crystal, case, method, remark, (0/−1) level's depth below the conduction band minimum [eV], (0/−2) level relative to the valence band maximum [eV], acceptor ionization energy (0/−1) [eV]
interstitial O in a-InGaZnO4 cooled at a rate of 3 K ps⁻¹, "at a site where it rests at charge 0 as a peroxide ion, with O bonded to Ga at 2.04 Å, Zn at 2.13 Å, In at 2.27 Å, and O bonded to In at 2.16 Å, In at 2.20 Å", HSE06 (relaxed in HSE06), "a learned potential made the glass; not checked against measurements, and a related check on crystals missed; one site in one model; includes a lasting rearrangement of the glass", 0.18, 1.80, 2.39